Calculations on rhombohedral Sn3Cs4I12 [R-3m] with r2SCAN+rVV10 yield a net spin moment of 0.00 μB per atom. Calculations on hexagonal In2Ag3Sr [P6/mmm] with DFT (r2SCAN) yield a volume of 23.5 Å³/atom. When BPO4 (tetragonal, I-4) is measured, the density is 2.804 g/cm³ (X-ray density, grown by chemical transport). With DFT (r2SCAN), we obtain for BPO4 [Pc] a density of 2.82 g cm⁻³, an energy above the lowest-energy combination of other phases of 7 meV/atom and a cohesive energy of 5.93 eV atom⁻¹. With PBE0, we obtain for cubic SnSrF6 [Fm-3m] a calculated direct band gap of 8.88 eV, a density of 3.16 g cm⁻³ and an energy above the lowest-energy combination of other phases of -83 meV/atom. With DFT (r2SCAN), we obtain for tetragonal HgNaKTe2 [I-4m2] a density of 5.12 g cm⁻³, an energy above the lowest-energy combination of other phases of 21 meV/atom and a cohesive energy of 2.20 eV atom⁻¹. Calculations on MgWN2 [P63/mmc] with hybrid DFT (HSE06) yield a calculated VBM–CBM gap of 1.61 eV. Calculations on monoclinic lithium metatitanate [C2/m] with DFT (r2SCAN) yield a Fröhlich polaron coupling constant α_e of conduction-band electrons of 3.23, a Fröhlich polaron binding energy for electrons of 302.4 meV, an ε_∞ (polaron model input) of 4.38, a static relative permittivity ε_s entering the polaron model of 29.8 and an average energy of the polar LO modes of 90 meV. Experiment gives V2O3 (C2/c) an ordered moment of 1.2 μB (monoclinic, for V, neutron diffraction). With r2SCAN+U, we obtain for monoclinic vanadium trioxide a largest atomic magnetic moment of 1.46 μ_B, a saturation magnetization of 0.00 T and an energy by which FM order is favored over the best competing order of -21.7 meV per magnetic atom. Calculations on monoclinic NiFeO5P [C2/c] (element: Ni) with PBEsol+U+V (U and V by linear response) yield a PBEsol+U+V max. site moment of 3.91 μ_B. With r2SCAN+rVV10, we obtain for trigonal NbPt2LiS6 [P3m1] a volume of 18.1 Å³/atom. Calculations on orthorhombic NbLiN2 [Pnma] with DFT (r2SCAN) yield a net spin moment of 0.00 μB per atom. Calculations on quadruple perovskite Mn4CdCu3O12 with DFT (PBE) yield an E_form of -1.24 eV atom⁻¹. Calculations on rhombohedral ZrP2S6 [R3] with DFT (r2SCAN) yield a density of 2.53 g cm⁻³, an energy above the lowest-energy combination of other phases of 11 meV/atom and a cohesive energy of 4.14 eV atom⁻¹. As measured, CdDy2S4 (Fd-3m) has a band gap of 2.5 eV (spinel, another study gives 1.20 eV). With hybrid DFT (HSE06), we obtain for spinel CdDy2S4 (remark: 4f levels left out) a calculated VBM–CBM gap of 1.94 eV. With hybrid DFT (HSE06), we obtain for Ag2BaSe2 [I4/mmm] a calculated direct band gap of 1.64 eV. Calculations on hexagonal lanthanum platinum bismuthide [P-62m] (treated as non-magnetic) with DFT (PBE) yield a volume of 26.3 Å³/atom. With DFT (r2SCAN), we obtain for tetragonal CdIr2Sm2 [P4/mbm] (remark: 4f moments left out) a net spin moment of 0.00 μB per atom. With DFT (r2SCAN), we obtain for tetragonal MnNiK2O4 [I-4] an E_form of -1.63 eV atom⁻¹. With DFT (r2SCAN), we obtain for orthorhombic V2MgO5 [Cmcm] a density of 3.40 g cm⁻³, an energy above the lowest-energy combination of other phases of 32 meV/atom and a cohesive energy of 5.89 eV atom⁻¹. Calculations on orthorhombic Mn4Sc2SiP2 [Amm2] with DFT (r2SCAN) yield a net spin moment of 0.53 μB per atom. Experimentally, CuAlTe2 (I-42d) has a band gap of 2.06 eV. Calculations on chalcopyrite copper aluminum telluride with HSE06 with spin-orbit coupling yield a calculated VBM–CBM gap of 2.08 eV. With r2SCANh, we obtain for Li5Lu5Mg2O12 [Pmma] a calculated VBM–CBM gap of 5.53 eV. With DFT (PBE), we obtain for tetragonal GdSeF [P4/nmm] an E_form of -2.85 eV atom⁻¹. With DFT (r2SCAN), we obtain for TaVW2 [Immm] an elastic shear modulus of 73 GPa and an E-modulus of 201 GPa. Calculations on tetragonal TlGd2CaN [P4/mmm] with DFT (r2SCAN) yield a largest atomic magnetic moment of 7.01 μ_B, a saturation magnetization of 0.00 T, a spin polarization ratio at the Fermi energy (absolute value) of 0.0 % and an energy by which FM order is favored over the best competing order of -38 meV per magnetic atom. Calculations on Ra2AcTaO6 [Fm-3m] with r2SCANh yield a volume of 17.4 Å³/atom. With r2SCAN+U, we obtain for LiFeF4 [I41/a] a net spin moment of 0.00 μB per atom. With r2SCAN+D3, we obtain for KAgBi2S4 [Cmc21] a volume of 25.8 Å³/atom. With hybrid DFT (HSE06), we obtain for orthorhombic Au2CsAs [Imma] a calculated VBM–CBM gap of 1.87 eV. Calculations on orthorhombic CuCaN [Pmmm] with DFT (r2SCAN) yield a volume of 15.2 Å³/atom. Calculations on trigonal ZnCuMn [P-3m1] with DFT (r2SCAN) yield a volume of 13.3 Å³/atom. Calculations on trigonal Sn2CdCa3 [P-3m1] with DFT (r2SCAN) yield a density of 4.66 g cm⁻³, an energy above the lowest-energy combination of other phases of 55 meV/atom, a cohesive energy of 2.93 eV atom⁻¹ and a Fermi-level density of states of 0.38 per eV per atom.